Calculated properties

Task: estimate the r2SCAN result for a H interstitial defect (Hᵢ) in TiSi₂ in Cmcm (a further low-energy site, H surrounded by 2 Si and 3 Ti, offset 1.77 Å from the closest undisplaced Si position).
Answer: minimum H-Si distance 1.86 angstrom and minimum H-Ti distance 1.94 angstrom

Q: What does r2SCAN give for H diffusing interstitially in ZrSi₂ in Cmcm (highest-energy transition state of (010) in-plane migration, H with 2 Si and 1 Zr neighbors)?
A: The minimum H-Si distance is 1.65 angstrom, the minimum H-Zr distance is 1.93 angstrom, the distance from H to the nearest ideal Si lattice site is 1.52 angstrom and the hydrogen hopping distance is 1.28 angstrom.